Simulation summary

Compound & Space group & Case & Theory & Remark & Result & measured \\
\hline
MoLi$_3$O$_3$F$_3$ & R3, no. 146 & at 1.5 GPa & HSE06+BSE & - & binding energy of the lowest direct exciton 2.924 eV; energy of the lowest bright exciton 4.129 eV; refractive index at 589 nm with excitons 1.808 & - \\
BaCO$_3$ & Ama2, no. 40 & on the lattice of SrCO3 & HSE06+BSE & - & binding energy of the lowest direct exciton 2.146 eV; refractive index at 589 nm with excitons 1.782 & unstrained BaCO3 (aragonite type, Pnma): refractive index = 1.62 (average over the principal directions) \\
BaBO$_3$ & P1, no. 1 & at 4.5 GPa & G0W0+BSE & - & binding energy of the lowest direct exciton 2.947 eV; refractive index at 589 nm with excitons 1.806 & - \\
TiSrO$_3$ & P2$_1$/m, no. 11 & +1.5% uniaxial strain along [001] & HSE06+BSE & - & binding energy of the lowest direct exciton 1.826 eV; energy of the lowest bright exciton 4.318 eV; refractive index at 589 nm with excitons 1.946 & unstrained TiSrO3 (cubic, Pm-3m): refractive index = 2.41 (mean index) \\
GaSrNaF$_6$ & P312, no. 149 & - & HSE06+BSE & - & binding energy of the lowest direct exciton 2.211 eV; energy of the lowest bright exciton 6.486 eV; refractive index at 589 nm with excitons 1.487 & - \\
MgBa$_2$B$_2$O$_6$ & R-3m, no. 166 & - & HSE06+BSE & - & binding energy of the lowest direct exciton 0.646 eV; refractive index at 589 nm with excitons 1.898 & - \\
K$_2$CsAsO$_4$ & I-42m, no. 121 & at 5 GPa & HSE06+BSE & - & binding energy of the lowest direct exciton 1.138 eV; refractive index at 589 nm with excitons 1.759 & - \\
NbGaO$_4$ & F-43m, no. 216 & on the lattice of AlNbO4 & HSE06+BSE & - & binding energy of the lowest direct exciton 2.347 eV; energy of the lowest bright exciton 4.572 eV; refractive index at 589 nm with excitons 1.697 & - \\
LuLiSiCO$_6$ & R3, no. 146 & - & HSE06+BSE & doubtful & binding energy of the lowest direct exciton 1.784 eV; energy of the lowest bright exciton 5.094 eV; refractive index at 589 nm with excitons 1.845 & - \\
ordered CsK$_{1.5}$Na$_{0.5}$H$_2$F & C2, no. 5 & - & HSE06+BSE & - & binding energy of the lowest direct exciton 0.986 eV; energy of the lowest bright exciton 3.288 eV; refractive index at 589 nm with excitons 1.861 & - \\
CaHgF4 & P4/mmm & - & HSE06+BSE & - & binding energy of the lowest direct exciton 1.373 eV; reflectance at 589 nm 7.086 %; refractive index at 589 nm 1.726 & - \\
ilmenite-type MnNiO3 & R-3 & -3% biaxial strain in the (0001) plane, other dimensions held & HSE06+BSE & - & binding energy of the lowest direct exciton 0.945 eV; energy of the lowest bright exciton 2.740 eV; refractive index at 589 nm with excitons 2.866 & - \\